formula, method, remark, result
orthorhombic ZrPtGe (100)/tetragonal AlInP₂ (001) [zincblende (100)] stack, r2SCAN+rVV10 with HSE06 band edges, this method failed a lab check: a barrier's change between two metals on one substrate, electron barrier height 1.03 eV; hole barrier height 1.15 eV
rutile ruthenium dioxide (100)/cubic boron phosphide (110) stack, r2SCAN+rVV10 with HSE06 band edges, this method failed a lab check: a barrier's change between two metals on one substrate, electron barrier height 1.44 eV; hole barrier height 0.51 eV
crystalline Ir on amorphous ZrO2 with 7 O/nm² between them, r²SCAN, a learned potential made the glass, work function of the separated electrode 6.824 eV; unrelaxed work of separation 2.184 J/m²
bilayer with zirconium trisulfide on top of In2Se3-oct, r2SCAN+rVV10, -, binding energy Eb 14.24 meV/Å²; interlayer separation 3.414 Å; dipole-induced potential step at the interface -0.079 eV